crystal  symmetry  theory  result
TaNb3Zn8  P3m1, trigonal  r2SCAN meta-GGA  shear modulus μ 95.5 GPa; modulus of elasticity in tension 238 GPa; Poisson's ratio 0.25; crystallographic density Dx 9.26 g cm⁻³; K 158 GPa; AU 0.01
ScPaV2O8  I-4  r2SCAN meta-GGA  site-resolved magnetic moment (Pa) 0.11 μB